First-principles data

crystal	case	theory	remark	Zr 3d5/2 binding energy (referenced to the vacuum level of the adsorbate-free surface, calibrated to one measured line) [eV]
hydroxylated monoclinic ZrO2(-111), with 4.5 bridging OH per nm²	surface Zr atom (bonded to 6 O, and to Br of the adsorbate; 1.5 Å below the adsorbate-free surface's top heavy atom; one of 2 alike) beside the adsorbed product of the step O-H* + ZrBr4 → O-ZrBr3* + HBr, coverage 0.75 per nm²	r2SCAN ΔSCF on r2SCAN+rVV10 geometries	its lab check passed, but had no case like this; its calibration, in a metal, may not carry over; the product may have lower forms; less sure for a transition metal in a compound	185.92